| crystal | case | functional | remark | result |
|---|---|---|---|---|
| c-C(CHC)CH(O)CHCHCH/Rh(100) | - | rev-vdW-DF2 | this method missed its lab check | formation energy w.r.t. CH4(g) + H2O(g) + H2(g) 6.77 eV |
| aminated m-HfO2(001) (3.8 μ-NH2 nm⁻², 3.8 μ-OH nm⁻²) | O atom (bonded to H and O, and to Hf of the surface) of intact adsorbed H2O2, surface coverage 0.95 nm⁻² | r2SCAN on r2SCAN+rVV10 geometries | the surface is metastable, as it has a lower form; less sure, as electrons probably drifted into a level that the hole pulls down | Bader charge of O with the core hole (hole charge included) -0.66 e; increase in the adsorbate's Bader electron population with the core hole (an overestimate of the charge transfer) 0.39 |
| amorphous In-Ga oxide (In:Ga = 2:1) | O atom (of a hydroxyl; neighbours In at 2.12 Å (which has 6 O), In at 2.17 Å (6 O), In at 2.34 Å (6 O); H at 0.998 Å; 1.0 Å from the defect) at interstitial H (charge +1; as a hydroxyl; nearest metals In at 2.4 Å, In at 2.4 Å, In at 2.7 Å, Ga at 2.7 Å and Ga at 2.9 Å) | r2SCAN ΔSCF | a learned potential made the glass; without the cell's charged background, about 0.2 eV higher per unit of positive charge | O 1s binding energy relative to the average for oxygen in the defect-free film 1.42 eV |
| α-cristobalite SiO2(101) with 4.9 single Si-OH groups per nm² | reaction O-Co(iPr-amd)* + H2O → O-Co(OH)* + HiPr-amd (co-reactant's ligand exchange; following O-H* + Co(iPr-amd)2 → O-Co(iPr-amd)* + HiPr-amd; the grafted Co is bonded to one O and one OH of the surface; iPr-amd = N,N'-diisopropylacetamidinato), 1.63 nm² simulation cell | transition-state theory on HSE06-D3(BJ)//r2SCAN+rVV10 | r2SCAN+rVV10 missed its lab check on barriers; a lower path may exist; the products lie above the transition state; the reference surface isn't in its lowest form; the reference surface relaxed to a lower form | base-10 logarithm of the rate constant (s⁻¹) at 100 °C, with the adsorbed state as the initial state 9.9; base-10 logarithm of the rate constant (s⁻¹) at 200 °C, with the adsorbed state as the initial state 10.5; base-10 logarithm of the rate constant (s⁻¹) at 300 °C, with the adsorbed state as the initial state 10.9; base-10 logarithm of the rate constant (s⁻¹) at 400 °C, with the adsorbed state as the initial state 11.2 |